Computed values

At the DFT-r2SCAN level, Ni5InSn2 (Cmmm, No. 65) shows a volume per atom of 14 Å³/atom.
At the PET-MAD-S 1.6 (machine-learned potential) level, ordered Cs0.75Rb0.25Hg (P1, No. 1) shows a volume per atom of 45 Å³/atom.
At the r²SCAN+D3(BJ)+SOC level, SrPtGe (P213) shows a volume per atom of 24 Å³/atom.
According to PET-OMAD-S (machine-learned potential), Nb4ZnSi (P4/mcc, No. 124) has a volume per atom of 16 Å³/atom.